{"compound": "orthorhombic Sn2PbBaO6", "space_group": "Pmm2", "method": "MACE-MPA-0 (machine-learned potential)", "G_VRH [GPa]": 73.34, "VRH Young's modulus [GPa]": 182.5, "Γ-point frequency of the computational cell's topmost phonon branch [cm⁻¹]": 622.4}